GaN (P63mc) with Ge on 2.08% of the N sites (9.2×10²⁰ cm⁻³), periodic array of neutral dopants, at the undoped r2SCAN lattice, no spin-orbit coupling by TASK on r²SCAN geometries (remark: not checked against measurements; the valence band edge is ill-defined) -> doping-induced energy shift of the lowest VBM sublevel, majority spin -0.145 eV, spectral weight, lowest split VBM level (majority spin) 72 %, doping-induced energy shift of the second-lowest VBM sublevel, majority spin 0.790 eV, spectral weight of the second-lowest-energy component of the split valence band maximum in the majority-spin channel 22 %